Simulation summary

At the GGA-PBEsol level, Cs3KRb2Au3Cl3 in Cm (remark: without LO-TO splitting) shows a highest Γ-point phonon frequency of 118 cm^-1.

At the BLYP+U level, BeZn2Te3 in Imm2 (remark: without LO-TO splitting) shows a highest Γ-point phonon frequency of 399 cm^-1.

At the HSE level, MnIn in P4/mmm (remark: doubtful; without LO-TO splitting) shows a highest Γ-point phonon frequency of 171 cm^-1.

At the GGA-PBEsol level, CdPd5As in P4/mmm (remark: without LO-TO splitting) shows a highest Γ-point phonon frequency of 241 cm^-1.